DFT results

formula, space group, method, result
V3(BO3)2, R-3, HSE, energy of formation -2.54 eV/atom
Ti25Mo5N29, "P4/m, tetragonal", r²SCAN, bulk modulus 300 GPa
Al32SbN31, "P-43m, cubic", r²SCAN, shear modulus 122 GPa; Young's modulus 304 GPa
LiTh2I3, I4/mmm, HSE, calculated band gap 0.00 eV